Simulation summary

formula  system  method  remark  apparent activation energy relative to the separated reactants [eV]
methylated amorphous SiO2 (a model of SiOCH), with 2.8 Si-CH3 and 1.4 OH per nm²  reaction O-[C4H12NSi]* + Ru(acac)3 → O-Ru(acac)2* + [C4H12NSi]acac (Ru(acac)3 = tris(acetylacetonato)ruthenium) at a full inhibitor layer of bis(dimethylamino)dimethylsilane (bound by SiMe2(NMe2)2 + H* → SiC4H12N* + C2H7N; 0.7 per nm²), 1.45 nm² cell  r2SCAN+rVV10  not checked against measurements; a higher saddle may lie on the way; one patch of a glass that a learned potential made; the slab may have a lower form  2.49